Computed values

r²SCAN+rVV10//rev-vdW-DF2 predicts that the reaction RhCp(CO)2* → Rh(cyclo[CCHCHCHCH])(CO)2* + H* on Rh(211) precovered with 7.3 CO per nm² (1.78 nm² cell) (remark: the same calculation in rev-vdW-DF2 missed its lab check on clean surfaces' barriers; the barrier may be too high, as the path starts above the reactants' lowest state; the slab's lower magnetic state isn't used) has an activation barrier from the adsorbed reactant of 1.12 eV and an energy of the transition state relative to the gas-phase reactant of -2.99 eV. rev-vdW-DF2 gives the reaction Ni(EtCp)2* → Ni(cyclo[C(CHCH3)CHCHCHCH])(EtCp)* + H* on Al/Ni-terminated NiAl(110) precovered with 1.8 CH3CH(CH2)CH3 per nm² (1.64 nm² cell) (remark: this method missed its lab check on clean surfaces' barriers) an activation barrier from the adsorbed reactant of 0.81 eV. optB88-vdW//rev-vdW-DF2 predicts that (CH3)3CNH2(a) → (CH3)3CNH(a) + H(a) on the Mo(110) surface with a preadsorbed fluorine density of 10.7 atoms/nm² (1.12 nm² cell) (remark: the same calculation in rev-vdW-DF2 missed its lab check on clean surfaces' barriers; the layer rearranges into a higher form than its reference, and a lower one may exist; the layer has a lower arrangement that the search missed) has an activation barrier from the adsorbed reactant of 1.11 eV. optB88-vdW//rev-vdW-DF2 gives H transfer from adsorbed HCHO to the surface, leaving adsorbed HCO, on Ru(0001) already bearing 1.9 MeCp ligands per square nanometer (1.59 nm² cell) (remark: the same calculation in rev-vdW-DF2 missed its lab check on clean surfaces' barriers) an activation barrier from the adsorbed reactant of 0.13 eV. optB88-vdW//rev-vdW-DF2 predicts that the surface reaction Co(CH2CHCH2)(CO)3(ads) → Co(CH2CHCH)(CO)3(ads) + H(ads) on Co/Si-terminated CoSi(100) initially covered with N(CH3)2 at 2.6 per nm² (1.56 nm² cell) (remark: the same calculation in rev-vdW-DF2 missed its lab check on clean surfaces' barriers; an adsorbed state may be short-lived) has an activation barrier from the adsorbed reactant of 0.40 eV. RPBE//rev-vdW-DF2 predicts that CCHCO(ads) → CHC(ads) + CO(ads) on Ir(100) has an activation barrier from the adsorbed reactant of 0.22 eV. optB88-vdW//rev-vdW-DF2 predicts that chlorine loss from adsorbed SiCl2CH3 (SiCl2CH3* → SiClCH3* + Cl*) on the Ni/Si-terminated NiSi(010) slab with bulk axes b < a < c (remark: the same calculation in rev-vdW-DF2 missed its lab check) has an activation barrier from the adsorbed reactant of 0.37 eV. r²SCAN+rVV10//rev-vdW-DF2 gives CH3N(CH)CHCH* → CH3NCH* + C2H2* on Co/Si-terminated CoSi2(110) (remark: the same calculation in rev-vdW-DF2 missed its lab check) an activation barrier from the adsorbed reactant of 0.87 eV.